Compound  Symmetry  System  Theory  Remark  ¹⁷O quadrupole coupling constant [MHz]  Local spin population from Voronoi analysis [electrons]
m-HfO$_2$  -  titanium incorporated on the hafnium sublattice, charge -2, spin 1, about C1 symmetry, nucleus: O with 3 Hf at 2.09 to 2.18 Å and 1 Ti at 2.29 Å, 2.29 Å from the atom with the most spin  r²SCAN on HSE06 geometries  -  -0.68  0.029
α-quartz SiO$_2$  No. 154  pair made of carbon incorporated on the oxygen sublattice and boron incorporated on the silicon sublattice, charge 0, spin 1/2, about C1 symmetry, nucleus: O with 1 B at 1.35 Å and 1 Si at 1.61 Å, 2.46 Å from the atom with the most spin  r²SCAN on HSE06 geometries  -  -5.08  0.017
ZnGaInO$_4$  No. 10  pair made of an indium vacancy defect and silicon incorporated on the gallium sublattice, Ga and Zn ordered in rows, charge -1, spin 1/2, on the In site with 6 O at a mean 2.19 Å, about C1 symmetry, nucleus: O with 1 Zn at 2.02 Å and 2 In at 2.24 Å, with the most spin  r²SCAN on HSE06 geometries  -  -12.2  0.798
ordered Hf$_{0.5}$Zr$_{0.5}$O$_2$  No. 7  titanium incorporated on the hafnium sublattice, polar orthorhombic phase, Hf and Zr in alternate (001) planes, charge -1, spin 1/2, about C1 symmetry, nucleus: O with 1 Ti at 2.06 Å, 1 Zr at 2.09 Å and 1 Hf at 2.11 Å, 2.06 Å from the atom with the most spin  r²SCAN on HSE06 geometries  -  1.89  0.016
alpha-Al2O3  R-3c  N on O's site next to a vacancy of Al, charge -3, spin 1/2, about C1 symmetry, nucleus: O with 4 Al at 1.84 to 1.99 Å, 2.62 Å from the atom with the most spin  r²SCAN on HSE06 geometries  -  2.19  0.042
rutile GeO2  P42/mnm  vacancy of Ge, charge 0, spin 1, about Cs symmetry, nucleus: O with 2 Ge at 1.78 Å, 2.21 Å from the atom with the most spin, mean of 2 alike  r²SCAN on HSE06 geometries  a lower, rearranged state exists; the state is in doubt; the ground state is unsure  6.81  0.103
antiferrodistortive TiSrO$_3$  -  aluminum incorporated on the titanium sublattice, charge +1, spin 1, about C1 symmetry, nucleus: O with 1 Al at 1.89 Å, 1 Ti at 1.95 Å and 3 Sr at 2.77 to 2.82 Å, 2.61 Å from the atom with the most spin  r²SCAN on HSE06 geometries  some of the distortion may be the host's own  -0.82  0.164
rutile (TiO$_2$)  -  aluminum incorporated on the titanium sublattice, charge +1, spin 1, about Cs symmetry, nucleus: O with 2 Ti at 1.87 to 2.06 Å and 1 Al at 1.92 Å, 2.66 Å from the atom with the most spin  r²SCAN on HSE06 geometries  -  -1.82  0.074